Computed values

At the optPBE-vdW level, Mn₃Co₂ [C2/c] shows a calculated electronic band gap of 0.00 eV.
According to vdW-DF3-opt1, ZrS2 [R-3m] has a calculated electronic band gap of 0.90 eV. Experiment gives ZrS2 (1T, P-3m1) a band gap of 1.68 eV.
According to MS1, a freestanding sheet of Tl₂O₂ClBr [Pmm2] (N = 2 layers) has a calculated electronic band gap of 0.90 eV.
According to r2SCAN, the Cs₃BP₂ (110) surface [C2/c] (slab thickness = 13.2 Å) has a calculated electronic band gap of 1.65 eV.
At the HSE06 level, the CoAg₂Al₂ (11-20) surface [R3m] (slab thickness = 7.0 Å) shows a calculated electronic band gap of 0.00 eV.
At the PBEsol level, Co₃Ru₃Ni₂Cu₆ [Amm2] shows a calculated electronic band gap of 0.00 eV.
At the HSEsol level, Ca₂RhGeSn [C2/m] shows a calculated electronic band gap of 0.00 eV.
At the HSE06 level, the AgCu₇ (100) surface [I4/mmm] (slab thickness = 9.1 Å) shows a calculated electronic band gap of 0.00 eV.
According to HSE12, the Y₃RhIn₂Al₃ (10-10) surface [P-62m] (slab thickness = 6.2 Å) has a calculated electronic band gap of 0.00 eV.
According to PBEsol, the Y₂Ti₂O₅S₂ (101) surface [I4/mmm] (slab thickness = 7.4 Å) has a calculated electronic band gap of 1.24 eV. Experiment gives bulk Y2Ti2O5S2 (I4/mmm) a band gap of 1.9 eV.
At the HSE06 level, the Ru₄CuAl₅ (101) surface [P4/mmm] (slab thickness = 11.8 Å) shows a calculated electronic band gap of 0.00 eV.
At the HSE06 level, the ScAlGe (100) surface [Cmcm] (slab thickness = 7.9 Å) shows a calculated electronic band gap of 0.00 eV.
At the HSE06 level, clinopyroxene CaZnGe2O6 [C2/c] shows a calculated electronic band gap of 4.54 eV.
At the PBEsol level, the TeSO₄ (010) surface [Ima2] (slab thickness = 12.3 Å) shows a calculated electronic band gap of 2.62 eV.
According to HSE06, the FeCoGa (100) surface [I4mm] (slab thickness = 5.7 Å) has a calculated electronic band gap of 0.00 eV.
According to PBEsol, CuInTe₂ [R3m] has a calculated electronic band gap of 0.00 eV. Measurements on CuInTe2 (chalcopyrite, I-42d) find a band gap of 0.98 eV.